Simulation summary

compound & symmetry & method & highest magnetic moment on any atom [μ_B] & net magnetization [T] & min(E_non-FM) − EFM [meV per magnetic atom] & expt. \\
\hline
alpha-MnMoO4-type chromium orthovanadate & C2/m & r2SCAN+U & 2.34 & 0.00 & -3 & CrVO4 (Cmcm): ordered moment = 2.1 μB (for Cr, 4.2 K) \\